DFT results

PBEsol+DMFT run on TaNb4 (I4/m) finished: largest persistent d-electron local moment in the paramagnet = 0.139 Bohr magnetons, maximum instantaneous local moment of a d shell = 1.741 Bohr magnetons, quasiparticle mass renormalization = 1.095
r2SCAN run on half-Heusler BiRhHf finished: formation energy = -0.74 eV per atom
r2SCAN run on YCuSnSe2S (Cc), +2.4% biaxial strain in the (100) plane finished: longest Cu–neighbour distance in the first coordination sphere = 2.585 Å, ε⊥ (normal to the (100) plane) = -1.053 %
r2SCAN run on AlIrW6 (Pm-3, cubic) finished: formation energy = -0.06 eV per atom
AM05 run on AuZr (Cmcm, orthorhombic), on the lattice of ZrRh finished: density of states within about 0.2 eV of the Fermi energy = 0.979 states/eV per atom, average electron speed at the Fermi level = 2.658 10⁵ m/s
PBEsol run on In2IBr (C2/m, monoclinic) finished: K0 = 16 GPa
r²SCAN-L run on CsKPdBr4 (I-4m2) finished: mh* (harmonic average over directions) = 3.534 m0
HSE06 run on Ga4PBi2Sb (R3m, rhombohedral) finished: atomic volume = 28.2 Å³ per atom
OFR2 run on HfSc2O2 (Immm, orthorhombic), on the lattice of Sc2HfN2 finished: density of states within about 0.2 eV of the Fermi energy = 0.693 states/eV per atom
AM05 run on Ti4C2AsSe (P-6m2, hexagonal) (remark: doubtful: it includes the strain energy of another functional's geometry) finished: formation energy = -1.09 eV per atom
PBEsol run on PtTe (Cmcm, orthorhombic) finished: density of states within about 0.4 eV of the Fermi energy = 0.538 states/eV per atom, max. Γ phonon freq. (computed cell) = 161.6 cm⁻¹
HSE06 run on BaK2O2 (P-3m1, trigonal) finished: computed direct band gap = 3.703 eV